We ran r2SCAN on r2SCAN+rVV10 geometries on a vacuum-separated HfO2 (101) slab containing 6 cation planes and constructed from the tetragonal structure (space group P42/nmc) (orientation given for a 3.6 × 3.6 × 5.2 Å bulk cell, uncapped, beryllium doping in the outermost cation plane, 1 Be in place of Hf with 1 oxygen vacancy per 45 Å² cell) (remark: not checked against measurements; the doped film is only metastable) and found that its solution energy (taking up wurtzite BeO and giving off monoclinic HfO2) is 0.859 eV per Be and its change on doping in the vacuum-level step (face near the dopants minus far face) is 0.08 eV.